First-principles data

1. BaAg2GeSe2S2 (space group C2): r2SCAN and r2SCAN+rVV10 maximum Pockels coefficient r_max 4.53 pm/V, maximum electro-optic figure of merit n³r 75.4 pm/V, largest n³r divided by the dielectric constant along the field 6.56 pm/V
2. Hf2ZrNi4Sb4 (space group I-42m, #121), n-type carriers: r2SCAN + spin-orbit coupling (remark: The undoped crystal's own electrons and holes change the coefficient by 10 μV/K or more up to 10¹⁸ per cm³ at 600 K and up to 10¹⁹ at 900 K, and the second set's often at heavier doping and lower temperature too. Those values hang on the gap, and on giving electrons and holes the same relaxation time. HSE06 gives these bands a gap of 0.87 eV) (S²σ/τ)_max at room temperature 14 ×10¹⁰ W/(m K² s), (S²σ/τ)_max at T = 600 K 44 ×10¹⁰ W/(m K² s), (S²σ/τ)_max at T = 900 K 77 ×10¹⁰ W/(m K² s)
3. Ag4CdGe2S7 (space group Cc, #9): r2SCAN highest longitudinal-optic (LO) polar mode frequency 423 cm^-1
4. CuS2F (space group C222_1, #20), absolute temperature 300 K: r2SCAN+rVV10 median group speed of heat-carrying modes in the direction of best heat conduction 2.1 km s⁻¹, median lifetime of heat-carrying phonons along the direction of highest thermal conductivity 2.2 ps
5. P2S7 (space group P2_1/c, #14), free holes: HSE06 + spin-orbit coupling Seebeck coefficient α for a doping density of 1e+18/cm³ at 600 K 673 μV K⁻¹, Seebeck coefficient α for a doping density of 1e+19/cm³ at 600 K 474 μV K⁻¹, Seebeck coefficient α for a doping density of 1e+20/cm³ at 600 K 277 μV K⁻¹, Seebeck coefficient α for a doping density of 1e+21/cm³ at 600 K 91 μV K⁻¹
6. Bi3(TeO6)(BO3) (space group P63): r2SCAN maximum phonon frequency 1315 cm^-1, frequency of the uppermost LO branch as q → 0 1315 cm^-1, average phonon frequency 379 cm^-1, first-moment Debye temperature 727 K, largest gap in the phonon spectrum 313 cm^-1, zero-point vibrational energy (ZPVE) 70.5 meV atom⁻¹
7. RbErO2 (space group R-3m, #166): r2SCAN centre of the most intense infrared absorption band 240 cm^-1, intensity of the strongest infrared line 1862 km/mol, total IR intensity 2473 km/mol, highest longitudinal-optic (LO) polar mode frequency 507 cm^-1
8. YAgSeS (space group P21): r2SCAN root-mean-square displacement of silver atoms along a at 298 K 0.189 angstrom, root mean square displacement (RMSD) of Ag along the crystallographic b axis at 298 K 0.130 angstrom, rms displacement of Ag along c at 298 K 0.129 angstrom, root-mean-square displacement of yttrium atoms along a at 298 K 0.093 angstrom, root mean square displacement (RMSD) of Y along the crystallographic b axis at 298 K 0.097 angstrom, rms displacement of Y along c at 298 K 0.097 angstrom
9. Ba3TeSe2 (space group P-3m1): r2SCAN+rVV10 specific isochoric heat capacity cv at T = 298 K 0.211 kJ/(kg K)
10. SrRu2B2 (space group I4/mmm, #139): r2SCAN temperature coefficient of resistivity at room temperature 0.40 % per K, volume resistivity at 77 K 7.8 μΩ·cm, lowest 8 nm nanowire resistivity among the three axes at room temperature 59 μΩ·cm, current-weighted average electron MFP ⟨ℓ⟩ at room temperature 4.9 nm, Drude momentum relaxation time at room temperature 14 fs, κe (Wiedemann–Franz, 300 K) 13 W/(m K)
11. Ag2SiS3 (space group Cmc2_1, #36): r2SCAN (remark: signs depend on the cell's orientation) linear electrooptic coefficient r51 (ionic term) 2.38 pm/V, linear electrooptic coefficient r13 (ionic term) 1.17 pm/V, linear electrooptic coefficient r42 (ionic term) 0.80 pm/V, linear electrooptic coefficient r23 (ionic term) 0.59 pm/V, linear electrooptic coefficient r33 (ionic term) -1.35 pm/V
12. Rb2SnO2 (space group P2_12_12_1, #19): r2SCAN (remark: signs depend on the cell's orientation) clamped-ion electro-optic coefficient r63 -0.58 pm/V, clamped-ion electro-optic coefficient r41 -0.59 pm/V, clamped-ion electro-optic coefficient r52 -0.60 pm/V